crystal & space group & method & remark & volume [Å³ per atom] \\
\hline
InBi3Sb2Te9 & Cm & SevenNet-0+D3(BJ) (machine-learned potential) & - & 32.2 \\
LaCsTe2 & R-3m & SevenNet-0 (machine-learned potential) & - & 44.1 \\
Nb2Ta2Ba5O15 & P3m1 & MACE-MPA-0 (machine-learned potential) & - & 15.0 \\
Cu3AlTi & R3m & DFT-PBEsol & - & 13.0 \\
PdNiGa2V12 & Fm-3 & DFT-r2SCAN & - & 13.3 \\
MgZn2P2 & C2/m & DFT-r2SCAN & - & 17.2 \\
SnGeBi4Se8 & Cm & DFT (LDA) & - & 26.3 \\
Ta2Sr5Sb2O15 & P3m1 & DFT-HSE06 & - & 13.3 \\
PbSnNi4Yb2 & P4/mmm & DFT-r2SCAN & doubtful & 17.3 \\
Tl2TeCl4I2 & I4/m & DFT-PBEsol & - & 31.7 \\
Cu4C4N4Se3S & R3m & DFT-HSE06 & - & 19.8 \\
Y3Ag3Si2Ge & P-62m & DFT-PBEsol & - & 19.5 \\